When the fragmentation of surface-bound Ti(CH3)Cl3 into TiCl3 and CH3 adsorbates on Al-terminated Al3Ti(110) after preadsorption of 10.7 × 10¹⁴ C atoms/cm² (lateral cell area: 1.4 nm²) is calculated with rev-vdW-DF2 (remark: the layer has a lower arrangement that the search missed; the surface itself rearranges; counts from the reactant's rearranged layer; the top may be too high, as its layer is in a higher form than the reactant's; may include a further rebuilding of the surface), the Ti–C distance in the transition state, breaking bond is 3.43 Å, the imaginary frequency of the transition state (magnitude, rigid slab) is 99 cm-1 and the change in forward activation energy on including zero-point energy is -0.03 eV.

We ran HSE06 on interstitial Cu (Cu_i) in ordered Mg0.25Zn0.75Se (P-43m, No. 215) (ordered alloy, chemical potentials referenced to the elemental phases) (remark: a lower state may be missing; not checked against measurements) and found that its energy of defect formation with the Fermi level at the gap centre is 0.82 eV, its most stable charge state with the Fermi level at midgap is 1 e and its E_form at the VBM (q = +1) is -0.50 eV.

When the aqueous cleavage of the Si-N bond of Si(NH2)F2-N(SiH3)2 (a cluster model of silicon nitride) by H3PO4 (3 further explicit waters, etchant at 1 mol/L, associative path) is calculated with ωB97M-V/C-PCM//B3LYP-D4 (remark: this method missed its lab check), the Gibbs energy change from the separated reactants to the first intermediate (adduct) at 25 °C is 24.1 kJ mol⁻¹.

When a Ga atom (bonded to 4 O at 1.79 to 1.88 Å) in a-InGaZnO (In:Ga:Zn = 2:1:3) (defect-free quenched configuration #3) is calculated with r2SCAN (remark: such values missed their lab check; a learned potential made the glass), the NQCC C_Q for Ga-71 is -12.9 MHz and the EFG asymmetry parameter η is 0.89.

When the complex formed by La substituting for Al and Zr substituting for Al (LaAl–ZrAl) in corundum (aluminium oxide) (charge 0, spin 1/2, about C3 symmetry, nucleus: Zr with 6 O at 2.08 to 2.13 Å, part of the defect and with the most spin) is calculated with r2SCAN on HSE06 geometries (remark: hardly checked against measurements for such a metal; the orbital term is left out, and may be large; the isotropic part lacks core polarization; in a test radical the isotropic part was over 25% off the all-electron value), the ⁹¹Zr anisotropic hyperfine coupling constant b (A∥ = a + 2b) is -15.2 MHz.

We ran ωB97X-D3(BJ) on the gas-phase ligand exchange RhF6 + GeH4 → RhHF5 + GeH3F and found that its internuclear separation of the reacting Rh–F bond in the first reactant is 1.81 Å, its Mayer bond order of the reacting Rh-F bond in the first reactant is 0.90, its Hirshfeld stockholder charge of the first reactant's rhodium atom is 1.05 e, its internuclear distance of the reacting Ge–H bond in the second reactant is 1.53 Å, its Mayer bond index for the Ge-H bond that reacts in the second reactant is 0.96 and its Hirshfeld partial charge on the Ge atom of the second reactant is 0.24 e.

We ran harmonic transition-state theory on rev-vdW-DF2 on dissociation of adsorbed SiH3N(CH3)2 into adsorbed SiH2N(CH3)2 and adsorbed H on Ni-terminated δ-Ni2Si(100), axes ordered b < a < c, at a PF3 precoverage of 2.9 nm⁻² (lateral cell area: 1.05 nm²) (remark: this method missed its lab check on clean surfaces' barriers; the layer rearranges into a higher form than its reference, and a lower one may exist; may be too fast, as any rise to the separated fragments isn't counted) and found that its log10 of the reactive sticking probability at 300 °C, assuming no blocking by the layer is 0.0.

We ran optB88-vdW//rev-vdW-DF2 on SiBrCl* ⟶ SiCl* + Br* on the Si-terminated ZrSi2(021) surface (c < a < b) (remark: the same calculation in rev-vdW-DF2 missed its lab check) and found that its activation energy (E_a) relative to the adsorbed reactant state is 0.28 eV.

We ran HSE06 on r2SCAN geometries on an O atom (bonded to 4 Zn; 2.85 Å from the defect) at interstitial H (charge -1; as H on metal; nearest metals Zn at 1.6 Å, Zn at 1.9 Å, Zn at 2.7 Å, Ga at 2.9 Å and Zn at 3.3 Å) in a-InGaZnO (In:Ga:Zn = 1:3:6) (remark: such values missed their lab check; a learned potential made the glass; usually not the lowest form at this charge; includes a lasting rearrangement of the glass) and found that its C_Q (e²qQ/h) of ¹⁷O is 3.00 MHz.

We ran HSE06 on r2SCAN geometries on an O atom (bonded to 1 In and 3 Zn; to 4 Zn without the defect; 2.59 Å from the defect) at two interstitial H from a split H2 (charge 0; as one H on metal and a hydroxyl; the metals nearest to either H are Zn at 1.6 Å, Zn at 1.7 Å, Zn at 2.5 Å, Zn at 2.5 Å and In at 2.7 Å) in a-InZnO (In:Zn = 1:3) (remark: such values missed their lab check; a learned potential made the glass; includes a lasting rearrangement of the glass) and found that its C_Q (e²qQ/h) of ¹⁷O is 3.06 MHz.

When Pd substituting for C (PdC) in hafnium(IV) carbide (HfC) (Fm-3m, No. 225) (element-rich limits at μ_i = μ_i(pure element) or where a vacancy formation energy reaches zero, other compounds neglected) is calculated with PBEsol on r2SCAN geometries (remark: not checked against measurements), the Pd impurity formation energy in the Hf-rich limit, referenced to bulk Pd is 2.83 eV and the Pd impurity formation energy in the C-rich limit, referenced to bulk Pd is 4.05 eV.

We ran r2SCAN+rVV10 on the SiH3(NiPr2) + bare wurtzite ZnO(10-10) system (coverage 0.75 per nm², reacted: split into SiC6H16N (on O and Zn) and H (on Zn), 1 Si-H bond opened) (remark: not checked against measurements; other products may be lower) and found that its reactive adsorption energy from the gas (negative if exothermic) is -2.58 eV.